Calculated properties

Within PBE, In5AlP6 [Pm, no. 6] (-2% isotropic strain within the (001) plane) is found to have a hole effective mass mh* harmonically averaged over directions of 0.169 m_0, a strain energy per atom of 9.053 meV atom⁻¹ and a mean in-plane normal stress in the tension-positive convention of -2.909 GPa. Within r2SCAN, wurtzite GaP is found to have a hole effective mass mh* harmonically averaged over directions of 0.283 m_0, a Voigt–Reuss–Hill shear modulus of 57.93 GPa, a Young's modulus E in the Hill approximation of 142.6 GPa, a C11 of 173.0 GPa and a C12 of 54.37 GPa. Experimentally, GaP (F-43m) has a Young's modulus of 142 GPa. Experimentally, GaP (cubic, F-43m) has a hole mass of 0.6 m_e. Experimentally, GaP (zincblende, F-43m) has a shear modulus of 58 GPa (isotropic polycrystal average). Y3Sc3GaN7 [R3m, no. 160] was studied in PBE (remark: doubtful: the gap is so narrow that the bands may be inverted), where its hole effective mass mh* harmonically averaged over directions equals 0.496 m_0. K2AgBi [Cmcm] (-0.75% uniaxial strain along [100]) was studied in PBE, where its hole effective mass mh* harmonically averaged over directions equals 1.272 m_0, its strain energy per atom equals 0.215 meV atom⁻¹ and its uniaxial stress (tension positive) equals -0.238 GPa. ordered Sn0.5Ge0.5HfO4 [Cmm2, no. 35] (at a pressure of 4 GPa) was studied in PBE, where its hole effective mass mh* harmonically averaged over directions equals 1.875 m_0. Ba2BiNbO6 [I4/m, no. 87] was studied in r2SCAN, where its hole effective mass mh* harmonically averaged over directions equals 0.389 m_0. Within optB88-vdW, Sr2HfSnO6 [I4/m, no. 87] (remark: doubtful) is found to have a hole effective mass mh* harmonically averaged over directions of 2.442 m_0. Within PBE, Mn2Ta2O7 [Fd-3m, no. 227] (-0.8% isotropic strain within the (001) plane) (remark: not the ground state) is found to have a hole effective mass mh* harmonically averaged over directions of 1.879 m_0, a largest on-site spin moment of 4.547 Bohr magnetons, a strain energy per atom of 1.613 meV atom⁻¹ and a mean in-plane normal stress in the tension-positive convention of -2.392 GPa.